Calculated properties

At the HSE06 level, CuZnF6 in R-3 shows a maximum absolute local magnetic moment on Cu (atomic-sphere integration) of 1.07 μB and a maximum absolute local magnetic moment on Zn (atomic-sphere integration) of 0.14 μB.
At the r2SCAN level, hexagonal Y2HfZn6 in P6/mmm, No. 191 shows a ΔEf of -0.36 eV/atom.
According to r2SCAN, Ca5Sn2P6 in Pbam has a hole mass parallel to the c-axis of 0.42 m_e, a b-axis hole effective mass of 0.42 m_e and an a-axis hole mass mh,a of 0.98 m_e.
According to r2SCAN+rVV10 shifted to the HSE06 gap, monoclinic KPbCuCl6 in C2, No. 5 has a theoretical absorption onset energy minus bandgap of 0.14 eV, a direct absorption onset at α = 10 μm⁻¹ of 1.01 eV, a direct optical absorption coefficient α at λ = 589 nm of 5.7 per μm and a theoretical maximum power conversion efficiency of a 0.5 μm thick solar cell from direct absorption of 15.4 %.
According to r2SCAN, PaMnH5 in Immm has an average volume per atom of 7.7 Å³ per atom.
According to r2SCAN, monoclinic BaYF5 in P2_1/m, No. 11 has a minimum yttrium–fluorine bond distance d_min of 2.17 Å and a minimum barium–fluorine bond distance d_min of 2.56 Å.
At the r2SCAN level, orthorhombic CaLaIrGa in Amm2, No. 38 shows an elastic stiffness constant C44 of 29.5 GPa, an elastic stiffness constant C55 of 28.1 GPa and an elastic stiffness constant C66 of 33.0 GPa.
According to r2SCAN, hexagonal Zr4InGeC2 in P-6m2, No. 187 has a Vzz at the In nucleus of -26.0 ×10²¹ V/m², an EFG asymmetry (In) of 0.00, a magnitude of CQ(In) of 485 MHz, a highest In NQR frequency of 80.8 MHz, a Vzz at the Ge nucleus of -22.5 ×10²¹ V/m² and an EFG asymmetry (Ge) of 0.00.
According to r2SCAN+U, monoclinic Rb3Sr2PuO6 in C2/m, No. 12 has a spontaneous magnetization of 0.16 T.
At the r2SCAN with spin–orbit coupling level, VWP4 in Cm shows a magnetocrystalline anisotropy coefficient of 0.23 MJ/m³, an anisotropy energy E_ani of 0.12 meV per magnetic atom and a μ₀M_spin of 0.08 T.
At the r2SCAN level, SrAlOsO5 in C2/c shows a ΔEf of -2.40 eV/atom.
According to r2SCAN+rVV10, rhombohedral KCd4As3 in R-3m, No. 166 has a 4p orbital population per As atom (occupied states) of 4.6 and a barycentre of the filled part of the As 4p band referenced to the Fermi energy of -2.44 eV.
According to r2SCAN, cubic ZrRhIrSn in F-43m, No. 216 has a net magnetization of 0.00 μ_B/atom.
At the r2SCAN level, HfPd5Au6 in Immm shows an average volume per atom of 16.5 Å³ per atom.
At the r2SCAN+rVV10 level, monoclinic Ta3Te4Se2 in C2/m, No. 12 shows a 4p orbital population per Se atom (occupied states) of 4.3 and a barycentre of the filled part of the Se 4p band referenced to the Fermi energy of -3.82 eV.
At the r2SCAN level, orthorhombic Cu3HfS4 in Amm2, No. 38 shows a ρλ product along the least favorable axis of 28.9 ×10⁻¹⁶ Ω m².